According to HSE06 on r2SCAN geometries, an O atom (neighbours Zn at 1.98 Å (which has 4 O), Zn at 2.08 Å (4 O), In at 2.14 Å (3 O), In at 2.21 Å (6 O); 3.0 Å from the defect) at an O vacancy holding one H (charge 0; as H on metal; the missing O was bonded to 2 In and 1 Ga; nearest metals Ga at 1.8 Å, In at 2.4 Å, In at 2.5 Å, Ga at 3.1 Å and Zn at 3.2 Å) in amorphous In-Ga-Zn oxide (In:Ga:Zn = 3:1:2) (remark: not checked against measurements; a learned potential made the glass; it may ionize in a larger cell; this form is never the stable one in HSE06) has an isotropic component of the ¹⁷O hyperfine tensor of -41.8 MHz, a principal value of A(¹⁷O) with the smallest magnitude of -32.4 MHz, an oxygen-17 principal hyperfine parameter A of intermediate magnitude of -32.6 MHz and a largest-magnitude principal value of the ¹⁷O hyperfine tensor of -60.4 MHz.
At the PBEsol on rescaled r2SCAN geometries level, a free-standing 2.2 nm thick (0001) film of NbSi2 [P6222] (10 atomic layers) (remark: not checked against measurements) shows a formation energy per atom relative to the parent bulk crystal at 0 K of 0.207 eV per atom and an effective surface energy γ_eff at 0 K (excess energy per nominal area) of 2.51 J/m².
At the r2SCAN ΔSCF level, an O atom (of a hydroxyl; neighbours Zn at 1.90 Å (which has 4 O), Zn at 2.18 Å (5 O), Zn at 2.30 Å (5 O); H at 0.972 Å; 0.97 Å from the defect) at interstitial H (charge -1; as a hydroxyl; nearest metals Zn at 2.4 Å, Zn at 2.7 Å, Zn at 2.7 Å, In at 2.8 Å and In at 2.9 Å) in a-In-Zn-O (cation ratio In:Zn = 2:1) (remark: a learned potential made the glass; it may ionize in a larger cell; metals trap two of the electrons, and in HSE06 such forms are almost never as stable as charge +1; includes a lasting rearrangement of the glass; without the cell's charged background, about 0.2 eV higher per unit of positive charge) shows an O 1s BE shift vs. mean O BE of the defect-free film of 1.04 eV.
According to HSE06-D3//r2SCAN+rVV10, SiH2(NEt2)2 adsorbed on Ge(100)-(2×1), with one OH and one H on each dimer, and every OH on the same side of the row (coverage 0.39 per nm², reacted: split into SiC8H22N2O (with OH from the surface, unbound) and H (on Ge), 1 Si-H bond opened) (remark: not checked against measurements; other products may be lower) has an energy of reactive adsorption from the gas phase, negative for exothermic adsorption of -1.92 eV.
According to r2SCAN+rVV10, one H2O molecule on free-standing graphene containing a divacancy with 4 N atoms substituted at its rim (physically adsorbed) (remark: the molecule can also react with the sheet) has a maximal single-atom displacement in the host sheet of 0.34 Å and a total m_spin of 0.00 μB.
At the RPBE//r2SCAN+rVV10 level, the reaction Ga-N-H* + AlMe3 → Ga-N-AlMe2* + CH4 (next cycle's ligand exchange; following N-H* + GaMe3 → N-GaMe2* + CH4 and then N-GaMe2* + NH3 → N-GaMe(NH2)* + CH4 and then N-GaMe(NH2)* + NH3 → N-Ga(NH2)2* + CH4; the grafted Ga is bonded to one N and one NH2 of the surface) on (0001)-oriented beta-Si3N4 with surface concentrations of 6.0 NH2/nm2 and 6.0 NH/nm2 (slab area 1.50 nm² per cell) (remark: not checked against measurements) shows an adsorption energy prior to reaction (negative values indicate binding) of -0.88 eV, a reaction energy from separated reactants to separated products of -0.88 eV, an energy of the separated products relative to the separated reactants for the best site identified of -1.54 eV, a pre-desorption reaction energy E_rxn (vs. separated reactants) of -0.81 eV and an energy of desorption of the volatile reaction product of -0.07 eV.
According to binary-encounter-Bethe (BEB) theory on G0W0 levels//ωB97X-D3(BJ), gaseous Ge(NH2) (name: amidogermanium) (remark: this method missed its lab check) has a peak electron-impact total ionization cross section (TICS) of 7.15 Å².
According to DFT-r2SCAN, Si on Ga's site next to a vacancy of Ga in β-Ga2O3 [C2/m] (charge -2, at a 4-fold site of Ga, Ci but nearly C2h symmetry, atom: the defect's Si, with 6 O as neighbours) has an Einstein frequency along the stiffest axis (all other atoms fixed) of 617 1/cm, a ν̃_E (intermediate-stiffness axis, all other atoms fixed) of 454 1/cm and a lowest principal Einstein frequency of the atom with the rest of the lattice held fixed of 397 1/cm.
At the r2SCAN on HSE06 geometries level, Co on Mg's site in MgO [Fm-3m] (charge 0, spin 3/2, about D2h symmetry, nucleus: Mg with 6 O at 2.09 to 2.10 Å, 4.21 Å from the atom with the most spin, mean of 6 alike) (remark: the isotropic part lacks core polarization) shows an isotropic part of the ²⁵Mg hyperfine tensor of -0.63 MHz and a ²⁵Mg axial hyperfine parameter b (A∥ = a + 2b) of -0.12 MHz.
At the r2SCAN+rVV10 level, Si2Cl6 adsorbed on bare Pd(111) (coverage 0.95 per nm², intact) (remark: at best metastable, as a reacted form is lower in r2SCAN+rVV10) shows an energy cost of deforming the surface to its adsorbed geometry of 0.01 eV, a molecular deformation energy on adsorption of 0.12 eV, an interaction energy of the deformed adsorbate and surface of -1.30 eV and an E_ads,nl (nonlocal dispersion part of the adsorption energy) of -0.78 eV.
According to harmonic transition-state theory on optB88-vdW//rev-vdW-DF2, the reaction CH2CHCC* + O* → CHCHCC* + OH* on Rh(100) (remark: the same calculation in rev-vdW-DF2 missed its lab check on barriers) has a common logarithm of the rate constant of the forward reaction in s⁻¹ per site, at 200 °C and unit coverages of -0.1, a common logarithm of the rate constant of the forward reaction in s⁻¹ per site, at 300 °C and unit coverages of 2.1, a common logarithm of the rate constant of the forward reaction in s⁻¹ per site, at 400 °C and unit coverages of 3.7 and a log10 of the reverse reaction rate per site in s⁻¹ at unit coverages and 300 °C of 1.8.
According to DFT-r2SCAN, a Ga atom (with a share of the trapped electrons; neighbours O at 1.92, 1.95 and 1.96 Å; nearest metal Zn at 2.43 Å; 3.13 Å from the defect) at interstitial H (charge -1; as a hydroxyl; nearest metals Ga at 2.3 Å, Ga at 2.4 Å, Ga at 2.6 Å, Zn at 2.7 Å and Ga at 3.1 Å) in a-Ga-Zn-O (cation ratio Ga:Zn = 5:1) (remark: such values missed their lab check; a learned potential made the glass; metals trap two of the electrons) has a ⁷¹Ga C_Q of -21.6 MHz and an EFG asymmetry parameter η of 0.25.